{"formula": "Sn5GeSi2", "sg": "Cm", "xc": "PET-OMat-S (machine-learned potential)", "bulk modulus [GPa]": 44}
{"formula": "cubic PdSb3", "sg": "Im-3, no. 204", "xc": "SevenNet-0 (machine-learned potential)", "bulk modulus [GPa]": 64}
{"formula": "monoclinic Pb4S2SeTe", "sg": "P2/m, no. 10", "xc": "GGA-PBE", "bulk modulus [GPa]": 47}
{"formula": "Cu", "sg": "Fm-3m", "experiment": "bulk modulus 137.8 GPa", "xc": "r²SCAN", "bulk modulus [GPa]": 163}
{"formula": "TiO2-B", "experiment": "TiO2 (rutile, P42/mnm): bulk modulus 215.5 GPa (adiabatic, ultrasonic)", "xc": "LDA", "bulk modulus [GPa]": 209}
{"formula": "orthorhombic ZnHgCdSe3", "sg": "Imm2, no. 44", "xc": "Stillinger-Weber (force field)", "bulk modulus [GPa]": 57}
{"formula": "In2AsSb", "sg": "P-4m2", "case": "on the lattice of In2PSb", "xc": "LDA", "bulk modulus [GPa]": 66}
{"formula": "cubic Zn2Pt", "sg": "Fm-3m, no. 225", "xc": "GGA-PBE", "bulk modulus [GPa]": 104}
{"formula": "orthorhombic Pt2TaSi3", "sg": "Pmc2_1, no. 26", "xc": "PET-OMat-S (machine-learned potential)", "bulk modulus [GPa]": 172}
{"formula": "rhombohedral Al5P2As3", "sg": "R3m, no. 160", "xc": "SevenNet-l3i5 (machine-learned potential)", "bulk modulus [GPa]": 75}
{"formula": "L12 Ni3Si", "xc": "MACE-MPA-0 (machine-learned potential)", "bulk modulus [GPa]": 210}
{"formula": "Cs2HgS", "sg": "Fm-3m", "xc": "GGA-PBEsol", "bulk modulus [GPa]": 18}
{"formula": "spinel Sn3N4", "sg": "Fd-3m, no. 227", "experiment": "bulk modulus 149 GPa (γ, spinel, equation of state)", "xc": "MACE-MPA-0 (machine-learned potential)", "bulk modulus [GPa]": 163}
{"formula": "Mn3SO6", "sg": "R-3", "xc": "CHGNet 0.3.0 (machine-learned potential)", "remark": "not the ground state", "bulk modulus [GPa]": 208}
{"formula": "monoclinic Ag5Zn3", "sg": "Pm, no. 6", "xc": "SevenNet-0 (machine-learned potential)", "bulk modulus [GPa]": 83}
{"formula": "Mg3ZnO4", "sg": "R-3m", "xc": "GGA-PBE", "bulk modulus [GPa]": 156}
{"formula": "rhombohedral Ga2MgP2", "sg": "R-3m, no. 166", "xc": "MACE-MPA-0 (machine-learned potential)", "bulk modulus [GPa]": 71}
{"formula": "monoclinic PtNi2Co", "sg": "P2/m, no. 10", "xc": "EAM (force field)", "bulk modulus [GPa]": 201}
{"formula": "wurtzite MgTe", "sg": "P63mc", "xc": "GGA-PBEsol", "bulk modulus [GPa]": 36}
{"formula": "trigonal In5BN6", "sg": "P31m, no. 157", "xc": "GGA-PBEsol", "bulk modulus [GPa]": 158}
{"formula": "tetragonal GaInP2", "sg": "P-4m2, no. 115", "case": "lattice fixed to that of InGaAs2", "xc": "PET-MAD-S 1.6 (machine-learned potential)", "bulk modulus [GPa]": 44}
{"formula": "rock-salt CdTe", "experiment": "bulk modulus 68.7 GPa (6-coordinate, high-pressure phase)", "xc": "MACE-MPA-0 (machine-learned potential)", "bulk modulus [GPa]": 44}
{"formula": "orthorhombic Ni2FeMn", "sg": "Pmmm, no. 47", "xc": "MEAM (force field)", "remark": "doubtful: it relaxed to a cell whose proportions differ from the given one's by over 8%", "bulk modulus [GPa]": 174}
{"formula": "orthorhombic Co3Pd", "sg": "Pmmm, no. 47", "xc": "PET-OMat-S (machine-learned potential)", "bulk modulus [GPa]": 168}